First-principles data

Cu2HgSnS4 (space group I-42m), at 8 GPa | r2SCAN meta-GGA | cell volume per atom 19.5 Å^3/atom
Pt2Cu7 (space group P-31m, no. 162) | EAM (force field) | lowest zone-center optical phonon frequency (negative if imaginary) 73.04 cm-1
La4PdPt3Si4 (space group C2) | DFT (PBEsol) | mean density of states in a window of roughly ±0.4 eV centred on E_F 0.675 states/eV per atom
V2MoCrN4 (space group P-6m2) | WC | mean density of states in a window of roughly ±0.2 eV centred on E_F 0.497 states/eV per atom